Simulation summary

When gaseous SnFBr2⁻ (singlet, anion of: dibromofluorotin) is calculated with ωB97X-D3(BJ), the energy of zero-point vibrations is 0.078 eV.

We ran optB88-vdW//rev-vdW-DF2 on *CH3NC(CH3)O → *CH3C(O)NCH2 + *H over Ru(10-15) (remark: the same calculation in rev-vdW-DF2 missed its lab check) and found that its activation barrier relative to the adsorbed reactant is 0.86 eV.

When the reaction La(CH3COO)* + 2 Cl* → La vacancy + LaCl2(CH3COO)(g) at a top La atom (originally bonded to 8 Cl) on LaCl3(10-10) (1.96 nm² cell) is calculated with HSE06-D3(BJ)//r2SCAN+rVV10 (remark: not checked against measurements), the energy cost of releasing the etch product from the surface into the gas phase is 5.19 eV.

We ran HSE06 on Zn on La's site in hexagonal La2O3 in P-3m1 (net spin 1 μB at charge -2 and 0 μB at charge -3) (remark: one charge is never the lowest (negative U); the host also self-traps holes; such energies were too low in their lab check) and found that its classical (Franck-Condon) emission energy for radiative hole capture at charge -3 is 2.66 eV.

We ran ωB97M-V/SMD//B3LYP-D4 on the aqueous cleavage of the Si-O bond of Si(OH)3-OCH3 (a cluster model of deposited SiO2) by F⁻ (3 further explicit waters, etchant at 1 mol/L, associative path) (remark: this method missed its lab check) and found that its gas-phase electronic energy component of the Gibbs free energy of activation at 25 °C is -52.7 kJ/mol, its ΔΔG‡_solv (continuum model, 25 °C) is 49.3 kJ/mol, its ΔZPE‡ at 25 °C is 11.7 kJ/mol, its thermal enthalpy contribution to the Gibbs free energy of activation at 25 °C is -8.3 kJ/mol and its −TΔS contribution to ΔG‡ at 25 °C is 71.7 kJ/mol.

We ran r2SCAN+rVV10 on the reaction P-O + H2O → P-OH + H-O of one molecule with one P-O bond in P-doped amorphous SiO2 (PSG) with eight Si atoms for every P atom (simulation cell Si32P4O74) (at the bond giving the lowest saddle point located) (remark: barely checked against measurements; the glass is a bond-switching model; probably about 0.2 eV too low, to judge by coupled cluster on molecules; a higher saddle may lie on the way; the H passes by way of another atom) and found that its activation energy relative to the molecule's lowest-energy state next to the bond is 1.27 eV.

We ran LDA on α-PbO2-structured TiO2 with 2 Al replacing Ti and 1 vacant O site for every 8 formula units (relaxed to zero stress, lowest-energy configuration sampled) (remark: the same calculation in r2SCAN+rVV10 missed its lab check; a lower form of the rutile cell exists; a lower form of the α-PbO2-type cell exists; these methods wrongly put other TiO2 phases below rutile; the α-PbO2-type cell's phonons weren't tested) and found that its ΔE_tot w.r.t. the rutile-type phase is 9.3 meV per formula unit.

When Hf0.5Zr0.5O2:Er (Pca2₁, 6.25% cation-site substitution, 1.56% of O sites vacant for charge balance) (film orientation (111), biaxial strain +2%, alloy model: one Hf15Zr15Er2O63 SQS, domain state: single, tensor axes: 1 = long axis, 3 = P direction from the fluorite reference) is calculated with r2SCAN (remark: not checked against measurements), the piezoelectric tensor component e33 is -1.30 C/m2, the piezoelectric tensor component e31 is -2.66 C/m2, the piezoelectric tensor component e32 is -1.97 C/m2, the piezoelectric tensor component e15 is -0.41 C/m2 and the piezoelectric tensor component e24 is 0.69 C/m2.